r2SCAN predicts that TiPt8 (space group I4/mmm) (+0.5% axial strain in the [001] direction) has a density of states within about 0.2 eV of the Fermi level of 0.894 states/eV per atom, an energy relative to the unstrained cell of 0.180 meV/atom and a uniaxial stress, positive in tension of 0.825 GPa.